Computed values

Q: What does r2SCAN meta-GGA give for LaInBi2 (P6/mmm) (on the lattice of LaGaBi2) (remark: doubtful)?
A: The density of states within about 0.4 eV of the Fermi level is 0.235 states/eV per atom.